* amorphous HfO2 with 6.7 OH groups/nm², surface O atom (bonded to Hf, and to Zr of the adsorbate; level with the adsorbate-free surface's top heavy atom) beside the adsorbed product of the step O-H* + ZrCl4 → O-ZrCl3* + HCl, adsorbate coverage of 0.84 per nm²: HSE06 ΔSCF on r2SCAN+rVV10 geometries (remark: its lab check passed, but had no case like this; one small patch, and a learned potential made the glass; the product may have lower forms) core-level O 1s binding energy (from the vacuum level of the adsorbate-free surface, calibrated to one measured line) 534.72 eV, core-level O 1s binding-energy shift (relative to the substrate's own line) 0.37 eV
* Ru(0001) slab with an ordered (2×2) overlayer of O adatoms in threefold hcp positions (¼ monolayer), O atom (in C12H9Co2O6; bonded to C, and to Ru of the surface; O-C 1.28 Å, O-surface Ru 2.11 Å) of reacted dicobalt hexacarbonyl tert-butylacetylene (split into C12H9Co2O6 (on O and Ru) and H (on Ru)), adsorbate coverage of 0.57 per nm²: PBEsol ΔSCF on r2SCAN+rVV10 geometries (remark: its lab check passed, but had no case like this; other products may be lower) core-level O 1s binding energy (from the Fermi level, calibrated to one measured line) 530.72 eV
* TiN(001)/a-ZrO2/TiN(001) stack with 5.2 extra O atoms per nm², added O atom (bonded to 5 Ti at 2.00 to 2.31 Å; in the electrode's outer plane) at O on N's site (in the electrode's outer plane) in a stack: PBEsol ΔSCF on r2SCAN geometries (remark: atoms' shifts narrowly missed their lab check; one small model of the interface; the oxide's binding energies are probably too high) core-level O 1s binding energy (from the Fermi level, calibrated to one measured line) 530.53 eV
* clean Pt(111), O atom (bonded to C, and to Pt of the surface; accepting an H bond from O) of intact adsorbed acetylacetone (enol), adsorbate coverage of 0.94 per nm²: r2SCAN ΔSCF on r2SCAN+rVV10 geometries (remark: its lab check passed, but had no case like this) core-level O 1s binding energy (from the Fermi level, calibrated to one measured line) 530.22 eV